DFT results

With r²SCAN+rVV10, we obtain for a gain peak (mostly the umbrella of CH3 bonded to Si) in the infrared difference spectrum (after less before, reacting groups only, field normal to the surface, 20 cm-1 line width) of the step O-H* + HfCl4 → O-HfCl3* + HCl on α-cristobalite SiO2(101) surface with 2.4 trimethylsiloxy and 2.4 OH groups per nm² (simulation cell of 1.6 nm²) (remark: such values missed their lab check in r2SCAN+rVV10; one of several forms of this termination; the product may have lower forms) a harmonic wavenumber of 1266 cm-1. With B3LYP-D4/C-PCM with no outer waters, we obtain for the [Cr(NH2OH)(OH)(H2O)4]2+ cation in aqueous media (octahedral, quartet, ligand bound by 1 O on N, protonated at amine N; ligand, in any protonation state: hydroxylamine) a bond length from Cr to the ligand's O on N of 1.936 Å, a bond length from Cr to hydroxide of 1.877 Å, a shortest bond length from Cr to water of 2.034 Å and a longest bond length from Cr to water of 2.073 Å.